Calculated properties

the P-4m2 phase of InAlP2 with beryllium substituted for 6.25% of its aluminum atoms (6.8×10²⁰ dopants per cm³) (ordered alloy, neutral dopants in a periodic supercell, undoped r2SCAN lattice parameters, without SOC) was studied in TASK on r2SCAN geometries (remark: not checked against measurements), where its energy shift of the top of the valence band on doping, with the cores of the host atoms lined up equals 0.086 eV, its spectral weight P_Km(k) of the valence band edge state equals 99 %, its Be-projected weight of the valence-band edge equals 0.4 %, its doping-induced conduction band edge shift (aligned at the host cores) equals 0.073 eV, its unfolded weight at the conduction band edge E_c equals 100 % and its beryllium character of the conduction band edge equals 0.4 %.